First-principles data

| crystal | symmetry | system | experiment | theory | result |
|---|---|---|---|---|---|
| AsTeI | P3m1, no. 156 | - | - | r²SCAN+D4 | minimum splitting between the top two valence bands near the VBM 0.59 eV; effective hole mass mh* along the direction of smallest mass 0.52 mₑ; effective hole mass mh* along the direction of largest mass 1.05 mₑ; splitting between the top two valence bands at the VBM 0.72 eV; heavier-carrier mean m* 0.62 mₑ |
| beta-Y2Si2O7 | C2/m, no. 12 | - | - | r²SCAN | energy release (−ΔE) for reaction with water ice 0.00 eV per molecule |
| NiSbTe | P3m1, no. 156 | - | - | PBE | mass per unit volume 7.40 g/cm^3; energy relative to the most stable decomposition products 38 meV/atom; cohesive energy Ec 3.48 eV per atom; electronic density of states at the Fermi level N(EF) 0.40 per eV per atom |
| TaHS2 | P63/mmc, no. 194 | - | - | HSE06 | computed smallest valence-to-conduction band separation at the same k-point 2.87 eV |
| PdBr2 | Pnnm, no. 58 | - | formation enthalpy = -104 kJ/mol (PdCl2 type) | r²SCAN+rVV10 | E_f -0.37 eV per atom |
| HgI4 | P-4m2 | - | - | r²SCAN+rVV10 | atomic volume 43.2 Å3/atom |
| La2GeI2 | P-3m1 | - | - | r²SCAN+rVV10 | effective hole mass mh* along the direction of largest mass 20.17 mₑ; splitting between the top two valence bands at the VBM 0.00 eV; smallest vertical gap to the next band up among states near the conduction band edge 1.63 eV; minimum splitting between the top two valence bands near the VBM 0.00 eV; magnitude of the exchange splitting of the conduction band edge 0.00 eV; abs(Ev↑ − Ev↓) 0.00 eV |
| Li2PtF | R-3m, no. 166 | - | - | r²SCAN | E_f -1.86 eV per atom |
| Rb4Au3 | I-43d, no. 220 | - | - | r²SCAN | transparency bandwidth above the lowest plasmon energy 0.00 eV; width of the spectral range with hyperbolic behavior 0.00 eV; C* (CIE L*C*h) 21; L* 29; a* value 4; b* color value (+ yellow, − blue) -20 |
| LiPt2Be | Fm-3m, no. 225 | - | - | r²SCAN | atomic volume 11.6 Å3/atom |
| ZnGa2O4 spinel | - | gap: G0W0 | - | the Bethe-Salpeter equation (on r²SCAN's bands, from G0W0's gap) | computed lowest dipole-allowed excitonic transition energy (using the G_0W_0 gap) 5.07 eV |
| Ca2Pt2Si | C2/c, no. 15 | - | - | PBEsol | E_f -1.00 eV per atom |
| PbBi2Nb2S4 | R-3m | - | - | r²SCAN+rVV10 | computed band gap 0.00 eV |
| SrCu2P2 | I4/mmm | - | - | r²SCAN | rms Fermi velocity 4.38 10⁵ m/s; ωp,mid/ωp,min 1.0 |
| hexagonal ZnIn2S4 | P3m1, no. 156 | - | - | r²SCAN+rVV10 | total magnetic moment per atom 0.00 μB/atom |
| RbMgScF6 | F-43m, no. 216 | temperature: 300 | - | Boltzmann equation in r²SCAN | isotropic average of the lattice thermal conductivity at 300 K at the r2SCAN level 4.5 W m⁻¹ K⁻¹ |
| LiScAs2O7 | C2, no. 5 | - | - | HSE06 | computed band gap 5.90 eV |
| tetragonal GeP | I4mm, no. 107 | - | - | r²SCAN | total magnetic moment per atom 0.00 μB/atom |
| SnGeI4 | P21, no. 4 | - | - | derived from a calculation of effective masses (r²SCAN on HSE06+D3's structure, without spin-orbit coupling) | average in-plane hole effective mass (r2SCAN) 0.31 mₑ |
| Rb3TaO4 | Pnma, no. 62 | - | - | HSE06 | computed band gap 5.24 eV |
| AgAcO3 | Pnma, no. 62 | temperature: 300 | - | Boltzmann equation in PET-MAD, on a structure that the potential relaxed and DFT didn't | relative coherence contribution to the lattice thermal conductivity at 300 K (BTE, machine-learned potential) 4 %; 4-phonon scattering normalised by total scattering for heat-transporting modes at 300 K (phonon Boltzmann equation, MLFF) 4 %; phonon mean free path at 50% cumulative lattice thermal conductivity at 300 K (BTE, machine-learning potential) 38.9 nm |
| Os2TiAl | Fm-3m, no. 225 | - | - | r²SCAN | r2SCAN product of volumetric thermal expansion coefficient and isothermal bulk modulus at 300 K 4.68 MPa/K; magnitude of the average linear thermal expansion coefficient at 300 K (r2SCAN) 6.1 ppm/K |
| CaH | P4/nmm, no. 129 | - | - | vdW-DF3-opt2 | mass per unit volume 1.68 g/cm^3; energy relative to the most stable decomposition products 29 meV/atom; electronic density of states at the Fermi level N(EF) 0.51 per eV per atom |
| Cu2As | P4/nmm, no. 129 | - | - | r²SCAN | mass per unit volume 8.00 g/cm^3; energy relative to the most stable decomposition products 16 meV/atom; cohesive energy Ec 3.54 eV per atom; electronic density of states at the Fermi level N(EF) 0.32 per eV per atom |